When YSc4As5 [Immm] is calculated with r2SCAN, the volume-normalised absorption cross-section of a small spherical particle in water over 400–700 nm is 12 μm²/μm³ and the volume-normalised absorption cross-section of a small spherical particle in water over 700–1350 nm is 3.7 μm²/μm³.
We ran r2SCAN on ZrCrB2 [Amm2] and found that its volume-normalised absorption cross-section of a small spherical particle in water over 400–700 nm is 13 μm²/μm³ and its volume-normalised absorption cross-section of a small spherical particle in water over 700–1350 nm is 3.5 μm²/μm³.
We ran r²SCAN+rVV10 on CaC18 [P-62m] and found that its volume-normalised absorption cross-section of a small spherical particle in water over 400–700 nm is 24 μm²/μm³ and its volume-normalised absorption cross-section of a small spherical particle in water over 700–1350 nm is 16 μm²/μm³.
We ran r2SCAN on Mg2IrCu [P4/mmm] and found that its volume-normalised absorption cross-section of a small spherical particle in water over 400–700 nm is 19 μm²/μm³ and its volume-normalised absorption cross-section of a small spherical particle in water over 700–1350 nm is 4.1 μm²/μm³.
When Ca2Zn7In [P-4m2] is calculated with r2SCAN, the volume-normalised absorption cross-section of a small spherical particle in water over 400–700 nm is 23 μm²/μm³ and the volume-normalised absorption cross-section of a small spherical particle in water over 700–1350 nm is 3.8 μm²/μm³.
We ran r2SCAN on LaIr3P [I4mm] and found that its volume-normalised absorption cross-section of a small spherical particle in water over 400–700 nm is 13 μm²/μm³ and its volume-normalised absorption cross-section of a small spherical particle in water over 700–1350 nm is 3.5 μm²/μm³.
We ran r2SCAN on Y3Pt5Si [Imma] and found that its volume-normalised absorption cross-section of a small spherical particle in water over 400–700 nm is 18 μm²/μm³ and its volume-normalised absorption cross-section of a small spherical particle in water over 700–1350 nm is 5.9 μm²/μm³.
When Sr3Mn2MoO9 [P-3m1] is calculated with r²SCAN+U, the volume-normalised absorption cross-section of a small spherical particle in water over 400–700 nm is 11 μm²/μm³ and the volume-normalised absorption cross-section of a small spherical particle in water over 700–1350 nm is 6.9 μm²/μm³.